Within r2SCAN+U shifted to the HSE06 gap, BaVMo2O8 (P-3m1) is found to have a n⊥c (λ = 589 nm) of 3.97 and a refractive index nc at 589 nm of 2.67.
the Fe-Co compound Fe5Co3 (R-3m, #166) was studied in r2SCAN meta-GGA (remark: metallic, and in good metals electrons carry most of the heat), where its K/μ equals 1.70, its compressional wave velocity equals 6.65 km s⁻¹, its speed of sound (transverse waves) equals 3.82 km s⁻¹, its mean sound velocity vm equals 4.24 km s⁻¹, its TD equals 561 K and its κph,min equals 1.6 W/(m·K).
the barium titanium niobium oxide Ba2Ti3Nb4O18 (P2_1/c, #14) was studied in HSE06 hybrid DFT, where its calculated VBM–CBM gap equals 4.3 eV.
Within HSE06 hybrid DFT, Bi4Ca8H2O (I4/mmm, #139) is found to have a calculated VBM–CBM gap of 1.2 eV.
InGaCr2O6 (R3) was studied in r2SCAN+U, where its minimum gallium–oxygen bond distance d_min equals 1.95 Å, its minimum chromium–oxygen bond distance d_min equals 1.97 Å and its minimum indium–oxygen bond distance d_min equals 2.08 Å.
the strontium tin selenide SrSnSe3 (Pnma, #62) was studied in r2SCAN with spin–orbit coupling, where its VB spin splitting equals 0.00 meV, its VB spin-splitting coefficient α equals 0.00 eV Å, its conduction-band spin splitting Δc equals 0.00 meV and its linear spin-splitting coefficient of the conduction band equals 0.00 eV Å.
the Cu-Au-Al compound Cu6AuAl (P-6m2, #187) was studied in r2SCAN meta-GGA, where its width of the hyperbolic region equals 0.00 eV and its average interband contribution to Im(ε) in the 800–2500 nm range equals 37.
Within r2SCAN meta-GGA, the Nb-Pd-Pt compound NbPd6Pt2 (C2/m, #12) is found to have a Nb 4d PDOS at EF (states/eV/Nb atom) of 0.54, a Pd 4d PDOS at EF (states/eV/Pd atom) of 0.61 and a Pt 5d PDOS at EF (states/eV/Pt atom) of 0.70.